orthorhombic perovskite InBiO3 in Pna2_1 (gap: HSE06, wavelength: 589, thickness: 500) was studied in r2SCAN with spin-orbit coupling, by independent particles and with the shift to HSE06's gap, at 589 nm, where its real part of the refractive index at 589 nm including spin-orbit effects (provided the direct gap exceeds the photon energy) equals 2.42 and its birefringence at 589 nm (if below the direct band gap, with SOC) equals 0.096.